We ran r²SCAN on Al3N4Y (P63mc) and found that its bulk elastic modulus is 173 GPa.
We ran r²SCAN on AlGaY (P-6m2) and found that its shear modulus G is 56 GPa and its modulus of elasticity is 135 GPa.